Computed values

PET-MAD-S 1.6 (machine-learned potential) gives L12 VRh₃ (+2.4% uniaxial strain along [001]) an elastic strain energy of 6.747 meV/atom and an axial stress under uniaxial loading (tensile positive) of 6.717 GPa.